Computed values

| Formula | Space group | Case | Theory | Remark | Result |
|---|---|---|---|---|---|
| α-Al2O3 | R-3c | Pt on Al's site, in its lowest form at each charge | HSE | not checked against measurements | lowest principal value of the elastic dipole (positive if it expands the crystal) (charge +1, Fermi level at the valence band top) 8.0 eV; middle principal value of the elastic dipole (positive if it expands the crystal) (charge +1, Fermi level at the valence band top) 8.0 eV; highest principal value of the elastic dipole (positive if it expands the crystal) (charge +1, Fermi level at the valence band top) 15.0 eV |
| zinc-blende GaP | F-43m | Si on Ga's site next to a vacancy of Ga, charge -2, Cs symmetry | RPBE at r²SCAN's lattice | - | mean distance from Si to 4 P neighbours (for the defect's Si, 64-site cell, one k-point) 2.283 Å |
| Ru(0001) fully covered with fcc-site H | - | surface Ru atom (bonded to 2 H and 9 Ru, and to O of the adsorbate; level with the adsorbate-free surface's top heavy atom) beside intact adsorbed SO2, coverage 0.99 per nm² | RPBE ΔSCF on r²SCAN+rVV10 geometries | a bond of the surface opens | core-level Ru 3d5/2 binding energy (from the Fermi level, calibrated to one measured line) 279.98 eV; core-level Ru 3d5/2 binding-energy shift (relative to the substrate's own line) -0.02 eV |
| gas-phase protolysis SiH(N(CH3)2)3 + N2H4 → Si(N(CH3)2)3(NHNH2) + H2 | - | - | ωB97X-D3(BJ) | - | Si-H distance (reacting bond in the first reactant) 1.49 Å; Si-H Mayer bond order (reacting bond in the first reactant) 0.97; Hirshfeld charge on the Si in the first reactant 0.41 e; H-N distance (reacting bond in the second reactant) 1.02 Å; H-N Mayer bond order (reacting bond in the second reactant) 0.99 |
| solid Zr(C16H25NSi)(NMe2)2 (C16H25NSi has SMILES CC(C)(C)[N-][Si](C)(C)[c-]1cc2c(c1)C1CCC2C1) | - | molecular crystal, space group Pbca, 8 formula units per primitive cell, an ordered model of a disordered crystal | PBE0-D4//rev-vdW-DF2 | the same calculation in rev-vdW-DF2 missed its lab check on differences between like compounds | static sublimation energy (no vibrations) 105.6 kJ/mol; sublimation enthalpy at 298 K (estimated as the static energy minus 2RT) 100.7 kJ/mol; D4 dispersion part of the static sublimation energy 123.7 kJ/mol |
| HCl-covered 4H-SiC(11-20) (14.9 HCl per nm², starting from the bare surface) | - | removal of one surface atom as CCl4(g), 1.07 nm² cell | HSE06//r²SCAN+rVV10 | not checked against measurements; a rebuilt layer, which a real surface needn't reach; an upper bound | removal energy (at the easiest site found, with any ligands taken from the surface) 7.26 eV |
| a single Au adatom at a B step (with a triangular microfacet) of Al(111) | - | - | r²SCAN+rVV10 | - | distance to the nearest Al atom (at the step's foot) 2.48 Å; magnitude of its Hirshfeld spin moment (at the step's foot) 0.00 μB |
| monoclinic gallium sesquioxide | - | defect pair of a missing gallium atom and titanium incorporated on the gallium sublattice (VGa–TiGa), charge -2, on the Ga site with 4 O at 1.84 to 1.87 Å, atom: O with 2 Ga at 1.83 to 1.93 Å and 1 Ti at 1.99 Å, 1.8 Å from the defect | r²SCAN | - | Bader charge of O (ground state) -1.27 e; change in the Bader charge of O (from the perfect crystal) 0.03 e |
| amorphous In-Ga-Zn-O (In:Ga:Zn = 3:2:1) | - | In atom (neighbours O at 2.04, 2.10, 2.10, 2.12, 2.37 and 2.50 Å; nearest metal Zn at 3.05 Å; 2.33 Å from the defect) at interstitial H (charge +1; as a hydroxyl; nearest metals In at 2.3 Å, In at 2.5 Å, In at 2.6 Å, Zn at 2.7 Å and In at 2.8 Å) | r²SCAN | not checked against measurements; a learned potential made the glass; without the cell's charged background, about 0.2 eV higher per unit of positive charge; with the core hole its sign may differ | initial-state In 1s binding-energy shift (relative to its element's mean in the defect-free film) 0.28 eV; initial-state In 1s binding-energy shift (relative to the same atom without the defect) 0.51 eV |
| gaseous Pd(OH) | - | name: hydroxopalladium | binary-encounter-Bethe (BEB) theory on G0W0 levels//ωB97X-D3(BJ) | not checked against measurements | total electron-impact ionization cross section at 10 eV 0.158 Å²; total electron-impact ionization cross section at 12 eV 0.899 Å²; total electron-impact ionization cross section at 15 eV 2.27 Å²; total electron-impact ionization cross section at 20 eV 4.27 Å²; total electron-impact ionization cross section at 30 eV 6.74 Å²; total electron-impact ionization cross section at 50 eV 8.78 Å² |
| low quartz (silicon(IV) oxide) | - | defect pair of fluorine at an interstitial site and carbon incorporated on the silicon sublattice (F_i–C_Si), net spin 0 μB at charge +1 and 1 μB at charge 0 | DD-r²SCAN | the same atoms are lower as another defect; a lower electronic state was found; it has rearranged away from the named sites; such values missed their lab check | vertical emission energy if radiative (electron capture at charge +1) 1.49 eV; vertical photoionization energy (hole release from charge +1) 9.09 eV |
| SiO2 on the polar faces of 4H-SiC | - | O atom (bonded to 2 Si at 1.61 to 1.62 Å with an angle of 157°; 3.3 Å from the defect's centre; 2.2 Å into the amorphous SiO2 from the interface at the C face (000-1) of 4H-SiC) at a C dangling bond (backed by three Si) with added Cl (charge 0; 0.1 Å into the 4H-SiC from the interface at the C face (000-1) of 4H-SiC) in a stack | r²SCAN ΔSCF on HSE06 geometries | atoms' shifts narrowly missed their lab check; one small model of the interface | core-level O 1s binding-energy shift (relative to the mean line inside the amorphous SiO2 without the defect) -0.48 eV |
| aluminium nitride | - | defect pair of a nitrogen self-interstitial and scandium incorporated on the aluminum sublattice (N_i–Sc_Al), charge -1, Cs symmetry, local vibrational mode: the highest of 2 | r²SCAN | - | share of the mode's kinetic energy (on the defect's N) 0.45; share of the mode's kinetic energy (on an N 1.48 Å from the defect's N) 0.45; share of the mode's kinetic energy (on a nearby Al) 0.04; share of the mode's kinetic energy (on an Al 1.76 Å from the defect's N) 0.04; angle of the motion from the c axis (for the defect's N) 78 degrees |
| Hf0.5Zr0.5O2 in the polar orthorhombic (Pca2₁) phase with anion-site N (3.12%) and compensating vacancies on 1.56% of the O sites | - | (001) film at 0% biaxial strain, one quasi-random Hf16Zr16O61N2 cell | r²SCAN+rVV10 | not checked against measurements | calculated band gap (counting any defect levels) 3.68 eV |
| the gas-phase insertion MoO2Cl2 + SiHCl → MoO2(SiHCl2)Cl | - | - | PW6B95-D3(BJ)//ωB97X-D3(BJ) | the same calculation in ωB97M-V missed its lab check on transition metals' reaction enthalpies; a species has a lower, rearranged form | reaction enthalpy at 298 K -168.2 kJ/mol |
| bare β-Si3N4(0001) | - | band of the N-C stretch of CH2 bonded to C and N (mixed with the rock of CH3 bonded to C; the 2nd highest in wavenumber of 4 such; one mode per cell) at the reacting site after the step Hf(NEtMe)4 → Hf(NEtMe)3* + NEtMe*, 1.5 nm² cell | r²SCAN+rVV10 | the product may have lower forms | mean length of the stretching bonds 1.509 Å; Cartesian force constant between the bond's two atoms (along the bond) 13.2 eV/Å²; share of the named motion in the band 34 % |
| 3R-moly disulfide | - | platinum incorporated on the molybdenum sublattice (PtMo) | HSE | - | distance from the Pt atom to its nearest neighbour, S (charge 0) 2.30 Å; displacement of the Pt atom from the lattice site (charge 0) 0.60 Å; distance from the Pt atom to its nearest neighbour, S (charge -1) 2.30 Å; displacement of the Pt atom from the lattice site (charge -1) 0.67 Å; distance from the Pt atom to its nearest neighbour, S (charge -2) 2.30 Å; displacement of the Pt atom from the lattice site (charge -2) 0.69 Å |
| Si22C22O33H66 model of organosilicate glass (SiCOH) with a methyl-to-silicon ratio of 1 | - | reaction Si-O + H2S → Si-SH + H-O of one molecule with one Si-O bond, at one 1.65 Å bond picked for a low product, with the attacked Si bonded to 3 O and 1 C, and the leaving O to 2 Si at an angle of 128° to the bond | rev-vdW-DF2 on r²SCAN+rVV10 geometries | the same calculation in r2SCAN+rVV10 missed its lab check on reaction energies; the glass is a bond-switching model | reaction energy (from the free gas and the empty glass, negative if favourable) 0.03 eV |
| Mg/Si co-substituted wurtzite AlN with cation-site fractions of 8.33% Mg and 8.33% Si | - | (0001) film at +3% biaxial strain, one quasi-random Al40Mg4Si4N48 cell, uniform polarization reversal through the layered hexagonal structure | DFT-LDA | not checked against measurements | switching barrier 175.1 meV per formula unit; energy of the reversed state relative to the start, with the dopants left in place 2.2 meV per formula unit; spontaneous polarization (half the charge switched along c) 120.9 μC/cm² |
| Ir(111) with no preadsorbed species | - | band of the bend of IrH bonded to 9 Ir (the higher in wavenumber of 2 such; one mode per cell) at the reacting site before the step Me* + H* → CH4 (earlier: CH4 dissociates at a bond to H), 1.0 nm² cell | GGA-PBEsol | not checked against measurements | infrared intensity (per cell, field normal to the surface) 0.1 km/mol |
| wurtzite ZnO with Cd on 8.33% of the cation sites | - | (0001) film at +2% biaxial strain, one quasi-random Zn44Cd4O48 cell | r²SCAN+rVV10 | - | effective coordination number of Zn 4.0; mean bond length of Zn 1.983 Å; effective coordination number of Cd 4.0; mean bond length of Cd 2.181 Å; effective coordination number of O 3.9; mean bond length of O 1.992 Å |
| a-InGaO (In:Ga = 1:5) | - | O atom (bonded to 3 Ga; 2.73 Å from the defect) at an O vacancy holding one H (charge -1; as H on metal; the missing O was bonded to 3 Ga; nearest metals Ga at 1.4 Å, Ga at 1.9 Å, Ga at 2.0 Å, Ga at 3.2 Å and Ga at 3.5 Å) | HSE06 on r²SCAN geometries | such values missed their lab check; a learned potential made the glass; metals trap two of the electrons, and in HSE06 such forms are almost never as stable as charge +1 | quadrupole coupling C_Q of ¹⁷O 5.46 MHz |
| splitting of surface-bound SiH2I2 into surface-bound SiH2I and I on the Co/Si-terminated (100) face of CoSi already carrying 3.4 CH2CHCH2 adsorbates per square nanometer | - | 1.17 nm² cell | rev-vdW-DF2 | the barrier may be too high, as the path starts above the reactants' lowest state; the layer rearranges into a higher form than its reference, and a lower one may exist | Si-I distance in the transition state (breaking bond) 3.27 Å; magnitude of the transition state's imaginary frequency (rigid slab) 46 cm-1; net Bader charge on the adsorbate in the transition state -0.30 e; zero-point correction to the forward barrier 0.00 eV |
| gaseous P(NH2)(OtBu)2 | - | name: aminobis(tert-butoxy)phosphine | binary-encounter-Bethe (BEB) theory on Hartree-Fock orbitals with an ωB97M-V threshold | not checked against measurements | total electron-impact ionization cross section at 70 eV 28.8 Å²; total electron-impact ionization cross section at 100 eV 28.4 Å²; total electron-impact ionization cross section at 200 eV 22.9 Å²; total electron-impact ionization cross section at 500 eV 13.6 Å²; total electron-impact ionization cross section at 1000 eV 8.28 Å² |